Computed values

Sc$_4$V$_2$Zn$_3$C$_3$ [C2/c, monoclinic] was studied in r2SCAN, where its average partial charge on scandium by Bader partitioning equals 1.60 e, its average partial charge on vanadium by Bader partitioning equals 1.22 e, its average partial charge on zinc by Bader partitioning equals -0.95 e and its average partial charge on carbon by Bader partitioning equals -1.99 e.

Within r²SCAN+U, Mn3CrO6 [R-3] is found to have an average partial charge on manganese by Bader partitioning of 1.82 e, an average partial charge on chromium by Bader partitioning of 1.90 e and an average partial charge on oxygen by Bader partitioning of -1.23 e.